With binary-encounter-Bethe (BEB) theory on G0W0 levels//ωB97X-D3(BJ), we obtain for gaseous ZrCp2Cl (name: chlorobis(cyclopentadienyl)zirconium) (remark: not checked against measurements) a total EI cross section (50 eV) of 31.9 Å², a total EI cross section (70 eV) of 33.1 Å², a total EI cross section (100 eV) of 31.8 Å², a total EI cross section (200 eV) of 24.7 Å², a total EI cross section (500 eV) of 14.3 Å² and a total EI cross section (1000 eV) of 8.61 Å².
With binary-encounter-Bethe (BEB) theory on G0W0 levels//ωB97X-D3(BJ), we obtain for gaseous MnBr (name: manganese monobromide) (remark: not checked against measurements) a total EI cross section (50 eV) of 8.49 Å², a total EI cross section (70 eV) of 8.54 Å², a total EI cross section (100 eV) of 8.07 Å², a total EI cross section (200 eV) of 6.31 Å², a total EI cross section (500 eV) of 3.75 Å² and a total EI cross section (1000 eV) of 2.31 Å².
Calculations on gaseous NbI4 (name: niobium tetraiodide) with binary-encounter-Bethe (BEB) theory on G0W0 levels//ωB97X-D3(BJ) (remark: not checked against measurements) yield a total EI cross section (50 eV) of 27.4 Å², a total EI cross section (70 eV) of 26.9 Å², a total EI cross section (100 eV) of 24.5 Å², a total EI cross section (200 eV) of 17.8 Å², a total EI cross section (500 eV) of 9.77 Å² and a total EI cross section (1000 eV) of 5.76 Å².
With binary-encounter-Bethe (BEB) theory on G0W0 levels//ωB97X-D3(BJ), we obtain for gaseous Ru(C6H6)(cod) (name: (benzene)(1,5-cyclooctadiene)ruthenium) (remark: not checked against measurements) a total EI cross section (50 eV) of 44.5 Å², a total EI cross section (70 eV) of 46.1 Å², a total EI cross section (100 eV) of 44.3 Å², a total EI cross section (200 eV) of 34.6 Å², a total EI cross section (500 eV) of 20.1 Å² and a total EI cross section (1000 eV) of 12.1 Å².
With binary-encounter-Bethe (BEB) theory on G0W0 levels//ωB97X-D3(BJ), we obtain for gaseous YF (name: yttrium monofluoride) (remark: not checked against measurements) a total EI cross section (50 eV) of 7.12 Å², a total EI cross section (70 eV) of 7.02 Å², a total EI cross section (100 eV) of 6.57 Å², a total EI cross section (200 eV) of 5.10 Å², a total EI cross section (500 eV) of 3.01 Å² and a total EI cross section (1000 eV) of 1.84 Å².
Calculations on gaseous Ta(NtBu)Br (name: bromo(tert-butylimido)tantalum) with binary-encounter-Bethe (BEB) theory on G0W0 levels//ωB97X-D3(BJ) (remark: not checked against measurements; a ground state's spin is unsure; spin-contaminated) yield a total EI cross section (50 eV) of 23.4 Å², a total EI cross section (70 eV) of 24.1 Å², a total EI cross section (100 eV) of 23.0 Å², a total EI cross section (200 eV) of 17.7 Å², a total EI cross section (500 eV) of 10.2 Å² and a total EI cross section (1000 eV) of 6.13 Å².
Calculations on gaseous SiHEt2 (name: diethylhydridosilicon) with binary-encounter-Bethe (BEB) theory on G0W0 levels//ωB97X-D3(BJ) (remark: not checked against measurements) yield a total EI cross section (50 eV) of 15.9 Å², a total EI cross section (70 eV) of 16.4 Å², a total EI cross section (100 eV) of 15.6 Å², a total EI cross section (200 eV) of 12.0 Å², a total EI cross section (500 eV) of 6.84 Å² and a total EI cross section (1000 eV) of 4.10 Å².
Calculations on gaseous V(NEtMe)3 (name: tris(ethylmethylamido)vanadium) with binary-encounter-Bethe (BEB) theory on G0W0 levels//ωB97X-D3(BJ) (remark: not checked against measurements) yield a total EI cross section (50 eV) of 38.4 Å², a total EI cross section (70 eV) of 40.5 Å², a total EI cross section (100 eV) of 39.3 Å², a total EI cross section (200 eV) of 31.2 Å², a total EI cross section (500 eV) of 18.3 Å² and a total EI cross section (1000 eV) of 11.1 Å².
With binary-encounter-Bethe (BEB) theory on G0W0 levels//ωB97X-D3(BJ), we obtain for gaseous InMe(CF3) (name: methyl(trifluoromethyl)indium) (remark: not checked against measurements) a total EI cross section (50 eV) of 11.0 Å², a total EI cross section (70 eV) of 12.3 Å², a total EI cross section (100 eV) of 12.6 Å², a total EI cross section (200 eV) of 11.0 Å², a total EI cross section (500 eV) of 7.04 Å² and a total EI cross section (1000 eV) of 4.44 Å².
Calculations on gaseous Si(NMe2)2(OH) (name: bis(dimethylamido)(hydroxo)silicon) with binary-encounter-Bethe (BEB) theory on G0W0 levels//ωB97X-D3(BJ) (remark: not checked against measurements) yield a total EI cross section (50 eV) of 21.4 Å², a total EI cross section (70 eV) of 22.6 Å², a total EI cross section (100 eV) of 22.0 Å², a total EI cross section (200 eV) of 17.5 Å², a total EI cross section (500 eV) of 10.2 Å² and a total EI cross section (1000 eV) of 6.19 Å².
With binary-encounter-Bethe (BEB) theory on G0W0 levels//ωB97X-D3(BJ), we obtain for gaseous ZrCpCl (name: chloro(cyclopentadienyl)zirconium) (remark: not checked against measurements) a total EI cross section (50 eV) of 20.7 Å², a total EI cross section (70 eV) of 21.3 Å², a total EI cross section (100 eV) of 20.3 Å², a total EI cross section (200 eV) of 15.7 Å², a total EI cross section (500 eV) of 9.01 Å² and a total EI cross section (1000 eV) of 5.42 Å².
Calculations on gaseous SiMe2(OSiMe3) (name: dimethyl(trimethylsiloxo)silicon) with binary-encounter-Bethe (BEB) theory on G0W0 levels//ωB97X-D3(BJ) (remark: not checked against measurements) yield a total EI cross section (50 eV) of 23.4 Å², a total EI cross section (70 eV) of 24.5 Å², a total EI cross section (100 eV) of 23.5 Å², a total EI cross section (200 eV) of 18.3 Å², a total EI cross section (500 eV) of 10.6 Å² and a total EI cross section (1000 eV) of 6.36 Å².
Calculations on gaseous La(iPr-fmd)3 (name: tris(N,N'-diisopropylformamidinato)lanthanum) with binary-encounter-Bethe (BEB) theory on Hartree-Fock orbitals with an ωB97M-V threshold (remark: not checked against measurements) yield a total EI cross section (50 eV) of 66.1 Å², a total EI cross section (70 eV) of 70.7 Å², a total EI cross section (100 eV) of 69.2 Å², a total EI cross section (200 eV) of 55.2 Å², a total EI cross section (500 eV) of 32.5 Å² and a total EI cross section (1000 eV) of 19.7 Å².
Calculations on gaseous RhCp(CO)(NCMe) (name: (acetonitrile)(carbonyl)(cyclopentadienyl)rhodium) with binary-encounter-Bethe (BEB) theory on G0W0 levels//ωB97X-D3(BJ) (remark: not checked against measurements) yield a total EI cross section (50 eV) of 29.1 Å², a total EI cross section (70 eV) of 30.6 Å², a total EI cross section (100 eV) of 29.9 Å², a total EI cross section (200 eV) of 23.9 Å², a total EI cross section (500 eV) of 14.2 Å² and a total EI cross section (1000 eV) of 8.63 Å².
With binary-encounter-Bethe (BEB) theory on Hartree-Fock orbitals with an ωB97M-V threshold, we obtain for gaseous Ti(GeH3)(NMe2)3 (name: tris(dimethylamido)(germyl)titanium) (remark: not checked against measurements) a total EI cross section (50 eV) of 29.3 Å², a total EI cross section (70 eV) of 30.9 Å², a total EI cross section (100 eV) of 30.0 Å², a total EI cross section (200 eV) of 23.7 Å², a total EI cross section (500 eV) of 13.9 Å² and a total EI cross section (1000 eV) of 8.42 Å².
With binary-encounter-Bethe (BEB) theory on G0W0 levels//ωB97X-D3(BJ), we obtain for gaseous PdMe2(PMe3) (name: dimethyl(trimethylphosphine)palladium) (remark: not checked against measurements) a total EI cross section (50 eV) of 27.6 Å², a total EI cross section (70 eV) of 28.7 Å², a total EI cross section (100 eV) of 27.6 Å², a total EI cross section (200 eV) of 21.7 Å², a total EI cross section (500 eV) of 12.7 Å² and a total EI cross section (1000 eV) of 7.66 Å².